{"compound": "a-Si2N2O", "system": "reaction Si-N + CH3OH → Si-OCH3 + H-N of one molecule with one Si-N bond, at one 1.74 Å bond picked for a low product, with the attacked Si bonded to 1 O and 3 N, and the leaving N to 3 Si at angles of 115° and 121° to the bond, in the product", "method": "r²SCAN+rVV10", "remark": "a learned potential made the glass; the attacked bond doesn't fully break", "Si(attacked)–N(leaving) distance [angstrom]": 1.97, "interatomic distance from the attacked Si center to the O of the reacting molecule [angstrom]": 1.66, "O(molecule)–H(transferred) distance [angstrom]": 3.38, "r(leaving N···transferred H) [angstrom]": 1.03}